{"compound": "Ba₂Pd₅Si₄", "space_group": "Cmce", "method": "r2SCAN", "unscreened plasma frequency [eV]": 2.81, "rms Fermi velocity ⟨v_F²⟩^(1/2) [×10⁵ m/s]": 4.05, "ρλ [×10⁻¹⁶ Ω m²]": 27.7, "minimum unscreened plasma frequency [eV]": 2.36, "ω_p,max [eV]": 3.32, "ρλ product along the best axis [×10⁻¹⁶ Ω m²]": 20.0}
{"compound": "K₃Na₃ZnF₈", "space_group": "R-3m", "method": "r2SCAN", "m_e* (DOS) [m₀]": 0.59, "N_c at 300 K [cm^-3]": 1.1e+19, "gap to the next-higher conduction band [eV]": 2.61, "hole eff. mass [m₀]": 30, "m_h* (DOS) [m₀]": 32, "300 K effective density of valence-band states N_V [cm^-3]": 4.6e+21}
{"compound": "TiNb₂V", "space_group": "P4/mmm", "method": "r2SCAN", "formation energy from the elements [eV/atom]": 0.0}
{"compound": "PdCu₈", "space_group": "I4/mmm", "method": "r2SCAN", "real part of the dielectric function at 633 nm": -12, "Im(ε) at 633 nm": 12}
{"compound": "TlAuSnTe₂", "space_group": "P2/c", "method": "r2SCAN+rVV10", "electric field gradient V_zz at Tl [×10²¹ V/m²]": 3.74, "electric field gradient asymmetry η at the thallium nucleus": 0.69, "electric field gradient V_zz at Sn [×10²¹ V/m²]": 14.2, "electric field gradient asymmetry η at the tin nucleus": 0.29, "electric field gradient V_zz at Te [×10²¹ V/m²]": -31.4, "electric field gradient asymmetry η at the tellurium nucleus": 0.61}
{"compound": "La₃AgAu₃", "space_group": "Imm2", "method": "r2SCAN", "average net Bader charge per La atom [e]": 1.54, "average net Bader charge per Ag atom [e]": -0.65, "average net Bader charge per Au atom [e]": -1.32}
{"compound": "cuprous chromite", "space_group": "C2/m", "method": "r2SCAN+U shifted to the HSE06 gap", "n(589 nm, E ⊥ ab)": 2.36, "real part of the refractive index for E ∥ b at 589 nm": 2.61, "refractive index n_a at 589 nm": 2.62}
{"compound": "YPtP", "space_group": "P63/mmc", "method": "r2SCAN", "Pugh's ratio B/G": 2.59, "P-wave velocity V_P [km s⁻¹]": 4.76, "transverse sound velocity [km s⁻¹]": 2.40, "v_m [km s⁻¹]": 2.69, "Debye temperature T_D [K]": 300, "minimum lattice contribution to the thermal conductivity [W/(m·K)]": 0.75}
{"compound": "Hf₄PtGa₃", "space_group": "Pmm2", "method": "r2SCAN", "color coordinate L*": 76, "a*": 1, "CIE b*": 6, "CIELAB chroma C*": 6}
{"compound": "TlCu₂IBr₂", "space_group": "P2₁/m", "method": "r2SCAN+rVV10 shifted to the HSE06 gap", "refractive index (589 nm, 38° from c)": 2.33, "real part of the refractive index for E ∥ b at 589 nm": 2.37, "real part of the refractive index at 589 nm with the electric field 18° off the a axis": 2.40}
{"compound": "AgHg₂AlS₄", "space_group": "I-42m", "method": "r2SCAN", "hydrostatic pressure coefficient of the energy gap [meV/GPa]": 42.4, "theoretical volume deformation potential of the band gap a_V [eV]": -2.69, "theoretical dE_g^dir/d ln V [eV]": -2.47, "bulk modulus [GPa]": 63.4}
{"compound": "LaPdAu₁₁", "space_group": "C2/m", "method": "r2SCAN", "second-order elastic constant C11 [GPa]": 152, "second-order elastic constant C12 [GPa]": 110, "second-order elastic constant C13 [GPa]": 111, "second-order elastic constant C22 [GPa]": 152, "second-order elastic constant C23 [GPa]": 134, "second-order elastic constant C33 [GPa]": 169}